Crystal & Symmetry & Case & Method & Remark & Total spin magnetic moment of the cell [Bohr magnetons] & Maximum atom-resolved spin moment [Bohr magnetons] \\
\hline
Fr3 Se1 Te1 & P3, No. 143 & substitutional Cl impurity at the Se site (Cl_Se), 1 in 6 & DFT-PBEsol & doubtful & 0.198 & 0.039 \\
Sr2RuZnO6 & C2/m & Hg substituting for Zn, 1 in 4 & hybrid DFT (HSE06) & - & 8.001 & 1.466 \\